Calculated properties

DFT-PBEsol predicts that Lu_La^{0} in LaLuAl2O6 (Imm2, no. 44) (40-atom simulation cell, with respect to the elemental phases) has a defect formation enthalpy ΔHf of 0.44 eV.
DFT-r2SCAN gives the (100) facet of YbNi2P2 (I4/mmm, no. 139) (thickness t = 7.7 Å) a surface energy σ of 1.57 J m⁻².
PET-MAD-S 1.6 (machine-learned potential) predicts that BeCdHgTe3 (Cm, no. 8) has an atomic volume of 30.5 Å³/atom.
vdW-DF3-opt2 gives the (10-10) facet of Sc4PtCu2Ga (R-3m, no. 166) (thickness t = 6.6 Å) a WF of 3.65 eV.
mBEEF predicts that the (11-20) facet of RbK5As2 (P3m1, no. 156) (thickness t = 14.4 Å) has a valence band maximum below the vacuum level of 2.37 eV.
DFT-HSE06 predicts that the (11-20) surface of SrPdP (P63/mmc) (6.1 Å film) (remark: doubtful: it includes the strain energy of another functional's geometry) has a surface energy σ of 1.05 J m⁻².
DFT-HSE06 predicts that the (010) facet of BaAuSbTe3 (P21/m, no. 11) (thickness t = 4.4 Å) has a calculated smallest valence-to-conduction band gap at the same k-point of 1.449 eV.
DFT-PBEsol gives Br substituting for F (next to 4 Rb) in Rb3PdF5 (P4/mbm) (1 in 20) a substitution energy E_sub of 1.96 eV.
DFT-r2SCAN predicts that Cd substituting for In in InGa4AlP6 (C2) (1 in 4) (remark: doubtful) has a substitution energy E_sub of 1.24 eV.
PBEsol+SOC predicts that CsMnBr3 (P63/mmc) (remark: not the ground state) has a net magnetization of 1.00 μ_B/atom.
DFT-PBEsol predicts that the (111) facet of Cu2P (Fm-3m, no. 225) (thickness t = 9.4 Å) has a density of states N(E) averaged over approximately EF ± 0.2 eV of 0.535 states/eV per atom.
DFT-PBEsol predicts that the (110) facet of YSc2Ir3 (P4/mmm, no. 123) (thickness t = 9.2 Å) (remark: doubtful) has a density of states N(E) averaged over approximately EF ± 0.2 eV of 0.654 states/eV per atom.
DFT-HSE06 gives the (10-11) facet of MgAg3Ga3 (R-3, no. 148) (thickness t = 12.2 Å) a calculated band gap of 0.00 eV.
DFT-HSE06 gives Zn_Bi in SrBi2O6 (P-31m, no. 162) (substituted fraction x = 1/6) a calculated ε(lowest unoccupied) − ε(highest occupied) of 1.128 eV, a total spin magnetic moment of the cell of 3 μB and a largest local magnetic moment (spin contribution) of 0.407 μB.
SOGGA predicts that the (010) surface of WRuCu2Al6 (Amm2) (6.4 Å film) (remark: doubtful) has a density of states N(E) averaged over approximately EF ± 0.2 eV of 0.447 states/eV per atom.
DFT-r2SCAN predicts that the (100) facet of Sr2GeAsSb (P-1, no. 2) (thickness t = 13.5 Å) has a mean nearest-neighbor separation of 2.722 Å, a slab thickness between the outermost nuclei of 11.62 Å and a minimum interatomic distance of 2.341 Å.